We ran r2SCAN meta-GGA on La2NiGe in P21/m and found that its absorption cross section per particle volume (C_abs/V) for a small sphere immersed in water, 400 to 700 nm is 17 μm²/μm³ and its absorption cross section per particle volume (C_abs/V) for a small sphere immersed in water, 700 to 1350 nm is 6.1 μm²/μm³.
We ran r2SCAN+U+rVV10 on TlSrMnBr6 in P-3 and found that its zz component of the Sr electric-field-gradient tensor in its principal axis system is 1.96 ×10²¹ V/m², its (Vxx − Vyy)/Vzz at the Sr site is 0.00, its Sr quadrupolar coupling constant CQ (absolute value) is 14.5 MHz, its highest-frequency Sr NQR line is 2.41 MHz, its zz component of the Mn electric-field-gradient tensor in its principal axis system is 2.68 ×10²¹ V/m² and its (Vxx − Vyy)/Vzz at the Mn site is 0.00.
We ran r2SCAN meta-GGA on Sc₃Fe₂Co₇ in #166 and found that its nearest-neighbour Co–Co distance is 2.39 Å, its nearest-neighbour Fe–Co distance is 2.41 Å, its nearest-neighbour Sc–Co distance is 2.81 Å and its nearest-neighbour Sc–Fe distance is 2.84 Å.
When Ti3NbC2P2 in P3m1 is calculated with r2SCAN meta-GGA, the density of states at the Fermi level is 0.40 per eV per atom.
We ran r2SCAN+rVV10 on La₂BiAs₃ in #44 and found that its E_form is -1.2 eV atom⁻¹.
We ran r2SCAN meta-GGA on Pd2AgSb2 in C2/m and found that its bulk resistivity times mean free path along the axis where the product is largest is 21.2 ×10⁻¹⁶ Ω m².
We ran r2SCAN meta-GGA on AuSnSe2 in R-3m and found that its wavelength at the reflectance minimum is 610 nm and its reflectance at the dip minimum is 42 %.
We ran r2SCAN+U on Cs₂NiF₅ in #123 and found that its ΔE_hull is 0.0 meV/atom and its ρ_calc is 4.17 g/cm3.
We ran r2SCAN meta-GGA on Y4Rh7Sn6 in Im-3m and found that its number of electrons in occupied 4d states per Y atom is 2.0, its occupied Y 4d band center relative to the Fermi level is -2.63 eV, its number of electrons in occupied 4d states per Rh atom is 8.4, its occupied Rh 4d band center relative to the Fermi level is -2.34 eV, its number of electrons in occupied 5s states per Sn atom is 1.3 and its occupied Sn 5s band center relative to the Fermi level is -7.92 eV.
We ran r2SCAN meta-GGA on In₅Ge in #65 and found that its imaginary part of the dielectric constant due to interband transitions at 0.5 eV is 151, its imaginary part of the dielectric constant due to interband transitions at 0.75 eV is 103, its imaginary part of the dielectric constant due to interband transitions at 1 eV is 74, its imaginary part of the dielectric constant due to interband transitions at 1.25 eV is 50, its imaginary part of the dielectric constant due to interband transitions at 1.5 eV is 42 and its imaginary part of the dielectric constant due to interband transitions at 2 eV is 19.
We ran r2SCAN+rVV10 on Rb3Ca2Br7 in I4/mmm and found that its zz component of the Ca electric-field-gradient tensor in its principal axis system is -0.47 ×10²¹ V/m², its (Vxx − Vyy)/Vzz at the Ca site is 0.00, its Ca quadrupolar coupling constant CQ (absolute value) is 0.466 MHz and its highest-frequency Ca NQR line is 0.100 MHz.
We ran r2SCAN meta-GGA on AlVO₄ in #12 and found that its electron effective mass along b is 1.5 m0, its me* (11° from a*) is 20 m0 and its electron effective mass at 11° from the c axis is 45 m0.
We ran r2SCAN+U on MnSiO3 in I41/a and found that its nearest-neighbour Si–O distance is 1.62 Å and its nearest-neighbour Mn–O distance is 2.13 Å.
We ran r2SCAN meta-GGA on SrGa3Al9O19 in P63/mmc and found that its me* is 0.48 m0.
When CaAgBiF₆ in #102 is calculated with r2SCAN meta-GGA, the hydrostatic pressure coefficient of the energy gap is -69.3 meV/GPa, the calculated band-gap deformation potential dE_g/d ln V is 4.00 eV, the calculated logarithmic volume derivative of the minimum direct bandgap is 4.01 eV and the bulk modulus (K) is 57.7 GPa.
When CoPt₃Te₈ in #12 is calculated with r2SCAN+rVV10, the L* (CIELAB colour) is 82, the CIELAB a* is -2, the CIE b* is 2 and the CIE 1976 a,b chroma is 3.
When V2FePt in P4/mmm is calculated with r2SCAN meta-GGA, the bulk modulus K is 217 GPa.
We ran r2SCAN meta-GGA on TiPdPtCu in #119 and found that its number of electrons in occupied 3d states per Cu atom is 9.7 and its occupied Cu 3d band center relative to the Fermi level is -2.89 eV.
We ran r2SCAN meta-GGA on Ag₁₅InAl₄ in #123 and found that its imaginary part of the dielectric constant due to interband transitions at 3 eV is 6.5 and its imaginary part of the dielectric constant due to interband transitions at 5 eV is 4.3.
When Pd₃Bi₂Sb₂ in #12 is calculated with r2SCAN meta-GGA, the average Bader volume of Pd is 19.4 Å³, the average Bader volume of Bi is 26.6 Å³ and the average Bader volume of Sb is 24.7 Å³.
When CaSn₂As₂ in #166 is calculated with r2SCAN+rVV10, the imaginary part of the dielectric constant due to interband transitions at 3 eV is 29 and the imaginary part of the dielectric constant due to interband transitions at 5 eV is 7.2.
We ran r2SCAN+rVV10 on BaTh₂ZnP₄ in #63 and found that its zz component of the Ba electric-field-gradient tensor in its principal axis system is 1.83 ×10²¹ V/m², its (Vxx − Vyy)/Vzz at the Ba site is 0.14, its Ba quadrupolar coupling constant CQ (absolute value) is 10.5 MHz, its highest-frequency Ba NQR line is 5.25 MHz, its zz component of the Th electric-field-gradient tensor in its principal axis system is 6.08 ×10²¹ V/m² and its (Vxx − Vyy)/Vzz at the Th site is 0.44.
We ran r2SCAN meta-GGA on BaSrCa₆ in #187 and found that its average Bader volume of Ba is 43.8 Å³, its average Bader volume of Sr is 32.2 Å³ and its average Bader volume of Ca is 50.7 Å³.
When Pd₃PtIn₄ in #146 is calculated with r2SCAN meta-GGA, the shear modulus G is 37.8 GPa, the modulus of elasticity in tension is 104 GPa, the Poisson ratio (ν) is 0.37, the ρ_calc is 11.3 g/cm3, the bulk modulus (K) is 132 GPa and the A^U is 0.10.